Computed values

crystal, symmetry, functional, remark, average hole effective mass [m0]
Ba16Sn7CS32, P1, "r²SCAN+rVV10, without spin-orbit coupling, averaged at 300 K, over all directions", or more, 50.00